Calculated properties

Ni3Fe2Cu3 in No. 65 by PBEsol+SOC → theoretical band gap 0.0 eV
CaPb2O2Cl2, 2D sheet by r2SCAN meta-GGA → ionization energy 6.4 eV
Hf3Zr2Mn (100) surface in No. 65, 7.3 Å film by MACE-MPA-0 (machine-learned potential) → surface energy 1.5 J/m2
Sc3Sn4Si in No. 174 by DFT (PBEsol) → density of states within about 0.4 eV of the Fermi level 0.620 states/eV per atom
RhPtAl2 in P4/mmm by MACE-MPA-0 (machine-learned potential) → shear modulus (Hill average) 72.12 GPa, Young's modulus (Hill average) 193.3 GPa, Poisson's ratio (Hill average) 0.340, longitudinal speed of sound in a polycrystal 5.361 km/s, transverse speed of sound in a polycrystal 2.640 km/s, elastic Debye temperature 365.1 K
In3Al2NP4 in Cm, (010) surface, 5.9 Å film by r2SCAN meta-GGA → electron affinity 4.4 eV
Ti2Ni2Al (101) surface in No. 127, 9.6 Å film by r2SCAN meta-GGA → work function 3.7 eV
Rb2Te5 (110) surface in No. 12, 6.7 Å film by rMS-RPBEl (remark: doubtful: it includes the strain energy of another functional's geometry) → surface energy 0.1 J/m2
W3Mo2S7Se3 in No. 8 by DFT-LDA → theoretical smallest direct gap 1.348 eV
TlCu2InCl6 in No. 148, Sn at the In position, 1 in 4 by HSE06 hybrid DFT → theoretical widest gap near the Fermi level 1.797 eV, theoretical gap between filled and empty levels 0.000 eV
CaZn2GaAl (100) surface in No. 119, 6.1 Å film by r2SCAN+SOC → theoretical band gap 0.0 eV
Pt6Ag5 in C2/m, (100) surface, 7.4 Å film by DFT (PBEsol) → work function 5.4 eV
MnPt7Ge2Bi2 in I4/mmm, neutral Mn-on-Ge antisite, 24-atom cell by PBEsol+DMFT → largest lasting moment of a d shell in the paramagnet 4.303 μB, largest instantaneous moment of a d shell 4.371 μB
HfZrMoIr in F-43m, neutral Ir vacancy, 32-atom cell by r2SCAN+SOC → density of states within about 0.4 eV of the Fermi level 0.852 states/eV per atom
NbTi2C3 in P-3m1, (10-10) surface, 5.3 Å film by HSE06 hybrid DFT → theoretical band gap 0.0 eV
ScIn3AlN5 in No. 44 by HSE06 hybrid DFT → theoretical band gap 1.5 eV